formula & space group & theory & remark & maximum zone-center phonon frequency (no LO-TO splitting) [cm-1] \\
\hline
LuRuB & P-62m, no. 189 & PET-MAD-S 1.6 (machine-learned potential) & without LO-TO splitting & 473 \\